DFT results

Cu4 Si3 Y1 (103) (space group P4/mmm, #123) by r²SCAN => E_surf 1.5 J m-2
Bi1 I2 La1 O2 (space group Pmma, #51) by DD-r2SCANH with spin-orbit coupling => calculated band-gap energy 3.5 eV
Cs1 La1 P2 S6 (space group P2₁/c, #14) by PBEsol ΔSCF => Ce³⁺ Stokes shift 0.62 eV
Hf3 Mg1 N4 (space group Pm3̄m, #221) by PBEsol => modulus of elasticity in shear 189 GPa, Young's modulus 457 GPa